With DFT-r2SCAN, we obtain for an O vacancy with added Cl near the interface of orthorhombic Hf0.5Zr0.5O2(100) on amorphous Al2O3 (0.0 Å into the amorphous Al2O3 from interface 1) (remark: one site in one model; shallow levels aren't counted) a thermodynamically stable charge state at EF = E_VBM of orthorhombic Hf0.5Zr0.5O2 of 2 e and an equilibrium defect charge state for EF at the orthorhombic Hf0.5Zr0.5O2 CBM of -1 e.
Calculations on an O vacancy near the interface of orthorhombic Hf0.5Zr0.5O2(100) on amorphous SiO2 (0.6 Å into the amorphous SiO2 from interface 1) with TASK (remark: one site in one model; shallow levels aren't counted; includes a wider rearrangement of the stack) yield a thermodynamically stable charge state at EF = E_VBM of orthorhombic Hf0.5Zr0.5O2 of 2 e.